First-principles data

Zr₃Rh₅ (No. 63), r²SCAN geometry, b < c < a setting by r2SCAN + spin-orbit coupling → G/A (ballistic) across (111) 0.293 ×10¹⁵ S/m²